Calculated properties

crystal & symmetry & case & functional & result \\
\hline
Mo4Se3Te5 & Pm & - & PBE & density of states within about 0.4 eV of the Fermi level 0.345 states/eV per atom \\
CdZn2S3 & P3m1 & In substituting for Cd (site 2 of 2), 1 in 6 & LDA & calculated widest gap near the Fermi level 0.925 eV; calculated gap between filled and empty levels 0.000 eV \\
PbGe & F-43m & (110) surface, 18.2 Å film & PET-OMAD-S (machine-learned potential) & surface energy 0.59 J/m2 \\
RuRh$_{2}$ intermetallic & P$\bar{3}$m1 & - & PBEsol & density of states within about 0.4 eV of the Fermi level 1.085 states/eV per atom \\